DFT results

| Formula | Space group | Case | Functional | Energy relative to the unstrained cell [meV/atom] | Mean in-plane stress, positive in tension [GPa] |
|---|---|---|---|---|---|
| Cd4SSe3 | R3m | +2% biaxial strain in the (0001) plane, other dimensions held | GGA-PBEsol | 8.017 | 2.262 |